We ran r2SCAN meta-GGA on As-site Te (Te_As) in tetragonal ordered In0.6Ga0.4P0.8As0.2 [I-4m2, #119] (1/5 substitution) and found that its a is 4.085 angstrom, its lattice parameter c is 29.18 angstrom, its average distance from the impurity site to the 4 nearest atoms is 2.839 angstrom and its relative change in mean atomic volume is 1.727 %.